DFT results

Within ωB97X-D3(BJ), the transition state of the gas-phase protolysis Ga(C2H5)2Cl + HCl → Ga(C2H5)Cl2 + C2H6 (singlet path) is found to have a length of the breaking Ga–C bond of 2.09 Å, a Mayer bond order (MBO) of the Ga–C bond being broken of 0.72, a length of the breaking H–Cl bond of 1.49 Å, a Mayer bond order (MBO) of the H–Cl bond being broken of 0.57, a length of the developing gallium–chlorine bond of 2.51 Å and a MBO of the forming Ga–Cl bond of 0.42. the reactant complex of the gas-phase protolysis Ga(C2H5)3 + CH3C(O)OH → Ga(CH3C(O)O)(C2H5)2 + C2H6 (singlet) was studied in ωB97X-D3(BJ), where its Ga-C bond length (bond that breaks during the reaction) equals 2.02 Å, its Mayer bond order of the reaction's scissile Ga–C bond equals 0.89, its H-O bond length (bond that breaks during the reaction) equals 0.98 Å, its Mayer bond order of the reaction's scissile H–O bond equals 0.91, its Ga–O distance (bond formed in the reaction) equals 2.17 Å and its Ga–O Mayer BO (bond made in the reaction) equals 0.30. Within ωB97X-D3(BJ), gaseous GaMe3(py) (name: trimethyl(pyridine)gallium) is found to have a r(Ga-C) (center to ligand) of 1.993 Å, an interatomic distance d(Ga-N) of 2.158 Å, an angle between two Ga–C bonds of 117 degrees, a θ_min(C–Ga–N) of 99 degrees and a ∠(C–Ga–N)_max of 101 degrees. Within ωB97X-D3(BJ), the gas-phase silylation Ga(CH3)3 + Si2Cl6 → Ga(SiCl3)(CH3)2 + SiCl3CH3 is found to have a d(Ga-C) for the reacting bond of reactant 1 of 1.97 Å, a Ga–C Mayer bond order in the first reactant (reacting bond) of 1.03, a Hirshfeld partial charge on the Ga atom of the first reactant of 0.52 e, a r_Si–Si (reacting bond, reactant 2) of 2.31 Å, a Mayer bond order of the reacting Si–Si bond in the second reactant of 0.90 and a Hirshfeld charge of the reacting Si atom in the second reactant of 0.24 e.